First-principles data

DFT-r2SCAN gives an O atom (bonded to 4 Zn; 3.10 Å from the defect) at an O vacancy holding one H (charge +1; as H on metal; the missing O was bonded to 4 Zn; nearest metals Zn at 1.9 Å, Zn at 1.9 Å, Zn at 2.0 Å, Zn at 2.5 Å and Zn at 3.5 Å) in amorphous In-Zn oxide (In:Zn = 1:2) (remark: such values missed their lab check; a learned potential made the glass; the sign means little, as η is near 1) a C_Q(¹⁷O) of 2.01 MHz and a quadrupolar asymmetry of 0.98.
harmonic transition-state theory on RPBE//rev-vdW-DF2 gives the reaction Ni(tmeda)Cl* → Ni(tmeda)* + Cl* on Si-terminated NiSi2(111) (tmeda: tetramethylethylenediamine) a log10(kf/s⁻¹) at 200 °C of 11.2, a log10(kf/s⁻¹) at 300 °C of 11.5, a log10(kf/s⁻¹) at 400 °C of 11.7 and a log10 of the site-normalized backward rate constant in s⁻¹ at unit coverages, 300 °C of 6.5.
rev-vdW-DF2//r2SCAN+rVV10 gives the etch step (*N)2SiF2 + H(g) → (*N)SiHF2 + *N• (H• breaking the Si-N back bond, from the Si side; once the site has reacted with 1 HF) on a-Si3N4 slab carrying 4.3 F and 4.3 NH per nm² of surface (initial bonds (Å) of one Si at the site: F 1.58, F 1.58, N 1.72, N 1.74, bond broken: 1.74 Å, cell area: 1.16 nm²) (remark: not checked against measurements; its edge-sharing tetrahedra may be unusually reactive; one patch of a glass that a learned potential made; one site of one small amorphous model; the surface is metastable, as it has a lower form) a product energy relative to the separated reactants of -0.10 eV.
DFT-HSE06 gives a Si dangling bond (backed by two Si and one Ge) with added OH near the interface of HfO2/SiO2 on Si0.5Ge0.5(001) strained to Si (Si0.5Ge0.5 side, 0.6 Å from interface 1, i.e. the upper (001) face of Si0.5Ge0.5 meeting SiO2) (remark: one site in one model; shallow levels aren't counted; a lower structure may be missing; its depth differs with its charge) a charge state with the lowest formation energy at every Fermi level in the Si0.5Ge0.5 gap of 0.00 e.